Calculations on a freestanding ZrO$_2$ membrane with (100) faces and 6 cation layers, derived from the antipolar orthorhombic Pbca polymorph (hkl in the 10.1 × 5.3 × 5.1 Å cell setting, 1 HCl/27 Å² adsorbed on each face) with HSE06 on r2SCAN+rVV10 geometries (remark: not checked against measurements; sensitive to the arrangement of H; the k-mesh can miss a band edge) yield an ionisation potential averaged over the two faces of 8.46 eV, an E$_{vac}$ − E$_{CBM}$ averaged over both faces of 3.67 eV and a theoretical band-gap energy (counting any surface states) of 4.8 eV.